r2SCAN meta-GGA predicts that Ba2SrGe2 (C2/c) has a reflectance (450 nm) of 49 %, a reflectance (550 nm) of 41 %, a reflectance (633 nm) of 40 % and a reflectance (650 nm) of 40 %.

r2SCAN meta-GGA predicts that ZrRhPtZn (I-4m2) has an interband ε2 (0.5 eV) of 17, an interband ε2 (0.75 eV) of 19, an interband ε2 (1 eV) of 25, an interband ε2 (1.25 eV) of 20, an interband ε2 (1.5 eV) of 19 and an interband ε2 (2 eV) of 24.

r2SCAN meta-GGA gives Y3Ga2Si3 (Cmcm) a mean Bader basin volume (Y) of 16.5 Å³, a mean Bader basin volume (Ga) of 21.0 Å³ and a mean Bader basin volume (Si) of 24.0 Å³.

r2SCAN meta-GGA gives LaSc5Ir4 (P4/mmm) a plasma frequency of 2.84 eV, a rms Fermi velocity of 4.31 ×10⁵ m/s, a resistivity times mean free path of 29.2 ×10⁻¹⁶ Ω m², a lowest plasma frequency of 1.38 eV, a highest plasma frequency of 3.33 eV and a resistivity times mean free path along best axis of 21.5 ×10⁻¹⁶ Ω m².

r2SCAN meta-GGA gives La2RhZn4Ga3 (P-4m2) a mean Bader charge (La) of 1.50 e, a mean Bader charge (Rh) of -0.89 e, a mean Bader charge (Zn) of -0.19 e and a mean Bader charge (Ga) of -0.46 e.

r2SCAN shifted to the HSE06 gap predicts that TiV2Se4 (Fdd2) has a refractive index at long wavelengths of 3.71, an electronic permittivity of 13.8, a refractive index at 589 nm of 3.45, a birefringence at long wavelengths of 0.454, a birefringence at 589 nm of 0.566 and an onset of direct absorption at 1 per μm of 1.41 eV.

r2SCAN+U predicts that TlNiP3O9 (R3) has an electrons per atom (filled shells, P 3p) of 1.1, a band centre from the valence band top (filled shells, P 3p) of -5.94 eV, an electrons per atom (filled shells, O 2p) of 5.0 and a band centre from the valence band top (filled shells, O 2p) of -3.29 eV.

r2SCAN meta-GGA predicts that V2Mo2Al (C2/m) has a states at the Fermi level of 0.95 per eV per atom.

r2SCAN+rVV10 gives Rb2PbGeCl6 (P1) a distance to the next valence band of 2.29 eV.

r2SCAN+rVV10 predicts that Rb2Sc2TiS6 (C2/m) has a distance to the next valence band of 0.00 eV.

r2SCAN+rVV10 gives 119Sn Mössbauer spectroscopy of MnSn3Br6Cl2 (C2/m) a mean isomer shift against CaSnO3 or SnO2 of 4.26 mm/s.

r2SCAN+rVV10 predicts that C15H13ClI2N2O3 (P-1) has an electrons per atom (filled shells, C 2p) of 2.6, a band centre from the valence band top (filled shells, C 2p) of -5.34 eV, an electrons per atom (filled shells, H 1s) of 0.6, a band centre from the valence band top (filled shells, H 1s) of -6.25 eV, an electrons per atom (filled shells, O 2p) of 4.6 and a band centre from the valence band top (filled shells, O 2p) of -4.36 eV.

r2SCAN meta-GGA gives Sc3InGa2 (P4/mmm) a mean Bader basin volume (Sc) of 12.8 Å³, a mean Bader basin volume (In) of 29.4 Å³ and a mean Bader basin volume (Ga) of 25.5 Å³.

r2SCAN shifted to the HSE06 gap gives RbAuH4 (C2/c) a refractive index at long wavelengths of 1.77, an electronic permittivity of 3.12, a refractive index at 589 nm of 1.81, a birefringence at long wavelengths of 0.098, a birefringence at 589 nm of 0.105 and a Abbe number of 23.

HSE06 hybrid DFT gives Ba3CaGe2 (Ibam) a calculated least direct gap of 0.33 eV, a calculated band gap with spin-orbit coupling of 0.32 eV and a calculated least direct gap with spin-orbit coupling of 0.32 eV.

r2SCAN meta-GGA predicts that Zr3Ni2PtZn3 (P-62m) has a permittivity at 633 nm (ε1) of 9.2 and a permittivity at 633 nm (ε2) of 28.